Simulation summary

1. ordered Zn0.25Cd0.75S (space group I-42m): PBEsol (remark: without LO-TO splitting) highest phonon wavenumber at q = 0 (without LO–TO splitting) 302 cm⁻¹
2. SrAg5Cd (space group I-4m2), on the lattice of SrAg5In: PBEsol electronic density of states near the Fermi level (within about 0.2 eV) 0.411 states/eV per atom
3. Zn4InGaO7 (space group P63/mmc), -1.2% biaxial strain in the (11-20) plane: r²SCAN volume 11.6 Å³ per atom
4. In2AlP2As (space group P3m1), -1.5% biaxial strain in the (0001) plane: TM strain energy per atom 5.023 meV/atom, average of the two in-plane principal stresses (tension taken as positive) -2.230 GPa